ωB97M-V//ωB97X-D3(BJ) gives the product complex of the gas-phase reaction Si(OCH3)3(CH2CH2CH3) + Si(NH2)4 → Si(NH2)(OCH3)2(CH2CH2CH3) + Si(NH2)3(OCH3) (singlet; second reactant: a molecular model of an amino group; surface modeled: silicon nitride) (remark: not checked against measurements) an enthalpy at 298 K relative to the separated reactants of -35.9 kJ/mol.
PW6B95-D3(BJ)//ωB97X-D3(BJ) gives an intermediate of the gas-phase silylation Ir(acac)(CO)2 + Si2H6 → Ir(SiH3)(CO)2 + SiH3OC(CH3)(CHC(CH3)(O)) (singlet, whose only reacting bonds are the old Ir-O and the new Ir-Si; acac: acetylacetonate) (remark: not checked against measurements) an enthalpy at 298 K relative to the separated reactants of -56.2 kJ/mol.